Calculated properties

Formula	Space group	Functional	Mean atomic volume [A^3/atom]
Mo2Co3Si4	Imm2	DFT (PBEsol)	13.5
Rb2TeSe2	Cmc21	HSE06 hybrid DFT	36.6
LaAgMoWO8	I-4	HSE06 hybrid DFT	14.2
La2AgCu	P4/mmm	PET-OMAD-S (machine-learned potential)	24.6
Cu3AgAl4O8	R-3m	DFT (PBEsol)	10.2
SrRuGe3	P63/mmc	DFT (PBEsol)	19.0
In2S2Se	R-3m	rVV10	24.2
Y4GaAu3	Cm	r2SCAN meta-GGA	23.8
Sc3Ru2IrAl3	P-62m	r2SCAN meta-GGA	16.9
LiMgH3	R-3	DFT (PBEsol)	9.4
Hf4Ti2SiGe3	Cm	r2SCAN meta-GGA	18.0
Nb3Ru4Cu	I4/mmm	DFT (PBEsol)	14.8